Computed values

BaZnBiSb (I4/mmm) by r²SCAN => second-order elastic constant C33 51.08 GPa, second-order elastic constant C44 21.57 GPa, VRH Poisson's ratio 0.256, polycrystalline longitudinal sound velocity 3.132 km/s, S-wave velocity of the polycrystalline material 1.793 km/s, ΘD (elastic) 187.9 K
Sr2NiCuP2 (P-6m2) by HISS => second-order elastic constant C33 126.9 GPa, second-order elastic constant C44 43.28 GPa, VRH Poisson's ratio 0.266, polycrystalline longitudinal sound velocity 5.259 km/s, S-wave velocity of the polycrystalline material 2.971 km/s, ΘD (elastic) 361.4 K
GaAu2PtSc4 (R-3m, #166), at the lattice parameters of Sc4PtCu2Ga by r²SCAN => second-order elastic constant C33 255.5 GPa, second-order elastic constant C44 44.28 GPa, VRH Poisson's ratio 0.355, polycrystalline longitudinal sound velocity 4.695 km/s, S-wave velocity of the polycrystalline material 2.223 km/s, ΘD (elastic) 286.4 K
TiHfN (P4/nmm, #129) by GGA-PBEsol => second-order elastic constant C33 288.6 GPa, second-order elastic constant C44 121.5 GPa, VRH Poisson's ratio 0.254, polycrystalline longitudinal sound velocity 6.003 km/s, S-wave velocity of the polycrystalline material 3.448 km/s, ΘD (elastic) 479.9 K